Calculated properties

## gas-phase ion-pair formation e⁻ + SiH3(NEt2) → SiH2(NEt2)⁺ + H⁻ + e⁻
r2SCAN-D4//ωB97X-D3(BJ) results
remark: not checked against measurements
thermochemical threshold energy at 0 K: 9.12 eV

## gas-phase dissociative electron attachment e⁻ + AlH2(nPr) → AlH2⁻ + nPr
B2GP-PLYP-D3(BJ)//ωB97X-D3(BJ) results
remark: not checked against measurements
thermochemical threshold energy at 0 K: 2.28 eV

## dissociative electron attachment to gas-phase Co(PF3)3 producing Co(PF3)2⁻ and PF3
ωB97M-V//ωB97X-D3(BJ) results
remark: not checked against measurements; the double hybrid and the other functionals disagree; a ground state's spin is unsure; spin-contaminated
thermochemical threshold energy at 0 K: 0.33 eV

## gas-phase dissociative electron attachment e⁻ + AlH2(SiMe3) → AlH(SiMe3)⁻ + H
PBE0-D3(BJ)//ωB97X-D3(BJ) results
remark: not checked against measurements
thermochemical threshold energy at 0 K: 2.15 eV

## gas-phase dissociative ionization e⁻ + GaMeF2 → GaF2 + CH3⁺ + 2 e⁻
ωB97M-V//ωB97X-D3(BJ) results
remark: not checked against measurements
thermochemical threshold energy at 0 K: 13.05 eV

## gas-phase dissociative electron attachment e⁻ + Ru(Me-amd)(CO) → Ru(Me-amd)⁻ + CO, Me-amd: N,N'-dimethylacetamidinato
B2GP-PLYP-D3(BJ)//ωB97X-D3(BJ) results
remark: not checked against measurements
thermochemical threshold energy at 0 K: 2.29 eV

## gas-phase dissociative ionization e⁻ + SiH(OMe)2 → SiH(OMe) + OCH3⁺ (rearranged) + 2 e⁻
CCSD(T)//ωB97X-D3(BJ) results
remark: not checked against measurements
thermochemical threshold energy at 0 K: 10.48 eV

## gas-phase dissociative ionization e⁻ + ZnCl(StBu) → Zn(StBu)⁺ + Cl + 2 e⁻
PBE0-D3(BJ)//ωB97X-D3(BJ) results
remark: not checked against measurements
thermochemical threshold energy at 0 K: 11.94 eV

## gas-phase ion-pair formation e⁻ + TeH(NMe2) → Te(NMe2)⁺ + H⁻ + e⁻
ωB97M-V//ωB97X-D3(BJ) results
remark: not checked against measurements; spin-contaminated
thermochemical threshold energy at 0 K: 9.27 eV

## the gas-phase dissociative electron attachment e⁻ + AlS → Al⁻ + S
r2SCAN-D4//ωB97X-D3(BJ) results
remark: not checked against measurements
thermochemical threshold energy at 0 K: 3.82 eV

## fragmentation of a free GaI molecule into Ga⁺ + I⁻ by inelastic electron scattering
r2SCAN-D4//ωB97X-D3(BJ) results
remark: not checked against measurements
thermochemical threshold energy at 0 K: 6.67 eV

## ion-pair production in the gas phase (e + InCl(NH3) → In(NH3)⁺ + Cl⁻ + e)
r2SCAN-D4//ωB97X-D3(BJ) results
remark: not checked against measurements
thermochemical threshold energy at 0 K: 6.04 eV